When C8H12Cl6N4O2Re in P21/c is calculated with r2SCAN+rVV10, the avg. Bader vol. (Re) is 13.3 Å3, the avg. Bader vol. (C) is 9.1 Å3, the avg. Bader vol. (O) is 18.4 Å3, the avg. Bader vol. (N) is 14.1 Å3, the avg. Bader vol. (H) is 3.9 Å3 and the avg. Bader vol. (Cl) is 29.6 Å3. We ran r²SCAN on ZnAl2S4 in P-42m and found that its avg. Bader vol. (Zn) is 13.1 Å3, its avg. Bader vol. (Al) is 5.3 Å3 and its avg. Bader vol. (S) is 30.1 Å3. When Ti2Pd9Sb in P4/mmm is calculated with r²SCAN, the avg. Bader vol. (Ti) is 9.6 Å3, the avg. Bader vol. (Pd) is 16.3 Å3 and the avg. Bader vol. (Sb) is 17.6 Å3. When BaPaBeAs3 in P21/m is calculated with r2SCAN+rVV10, the avg. Bader vol. (Ba) is 27.9 Å3, the avg. Bader vol. (Pa) is 21.1 Å3, the avg. Bader vol. (Be) is 3.1 Å3 and the avg. Bader vol. (As) is 35.6 Å3.